{"formula": "G-phase Hf6Co16Si7", "case": "(110) surface plane, terminated by half a plane of Co over 2 Hf and, on the other side, terminated by half a plane of Co over Hf2Co8Si3", "xc": "r2SCAN", "surface energy γ̄ (mean of top and bottom surfaces) [J m-2]": 2.53, "average tensile surface stress (τ11 + τ22)/2 [N/m]": 1.6}
{"formula": "Ta6Mo5Mn", "sg": "#71", "case": "(101) surface plane, terminated by half a plane of MoMn over 2 Ta", "xc": "r2SCAN", "average surface stress (fxx + fyy)/2 (positive in tension) [N/m]": 2.7}
{"formula": "In4Sn3O12", "sg": "#1", "case": "(20-1) surface plane, terminated by 2 O over 2 O and O, from the bulk band edges", "xc": "HSE06", "E_vac − E_CBM [eV]": 5.4}
{"formula": "cadmium telluromolybdate (CdMoTeO6)", "sg": "#113", "case": "missing oxygen atom, Wyckoff position 4e (0.18, 0.68, 0.43), at the chemical potential limit most favorable to the defect", "xc": "r²SCAN+rVV10 with HSE06 band edges", "E_f(q = +2, EF = E_VBM) [eV]": -3.59, "E_f(q = +1, EF = E_VBM) [eV]": -1.03}